DFT results

Ba-Rh-Ga compound Ba3Rh2Ga9 [Immm, #71]; DFT-r2SCAN; mean Bader effective charge Q_B of Ba: 1.20 e; mean Bader effective charge Q_B of Rh: -0.91 e; mean Bader effective charge Q_B of Ga: -0.20 e
thallium lead cadmium oxide Tl4PbCdO8 [R3m, #160]; DFT-r2SCAN; per-atom electron population of the occupied Pb(6p) states: 0.9; band center ε_6p − E_F of occupied Pb states: -5.17 eV; per-atom electron population of the occupied Cd(4d) states: 9.9; band center ε_4d − E_F of occupied Cd states: -8.85 eV; per-atom electron population of the occupied O(2p) states: 4.9; band center ε_2p − E_F of occupied O states: -4.18 eV
Nb-V-W compound NbV3W4 [P4/mmm, #123]; DFT-r2SCAN; calculated band-gap energy: 0.00 eV
La-Zn-Ga compound La4ZnGa2 [R-3m, #166]; DFT-r2SCAN; per-atom electron population of the occupied La(5d) states: 2.2; band center ε_5d − E_F of occupied La states: -1.45 eV; per-atom electron population of the occupied La(4f) states: 0.1; band center ε_4f − E_F of occupied La states: -0.89 eV; per-atom electron population of the occupied Zn(3d) states: 9.9; band center ε_3d − E_F of occupied Zn states: -7.31 eV